crystal; space group; system; theory; remark; result
AcLaN2; R-3m; -; r2SCAN+rVV10; -; volume 20 Å³ per atom
HfNbBC; Cmcm; (010) surface; r2SCAN meta-GGA; -; surface energy 2.1 J/m²
Ba2BeAlO3N; C2/m; -; r2SCAN+rVV10; -; formation energy -2.6 eV per atom
La6O6Se3Te2Zn2 (001) surface; I-4m2; alt. termination; r2SCAN meta-GGA; may be polar; surface energy 1.7 J/m²